Within DFT (r2SCAN), ZrP2 (space group Pnma) (remark: doubtful: the average over energy may be far from the value at the Fermi level itself, and can even change the other way) is found to have a density of electronic states g(E) within roughly 0.4 eV on either side of the Fermi level of 0.162 states/eV per atom.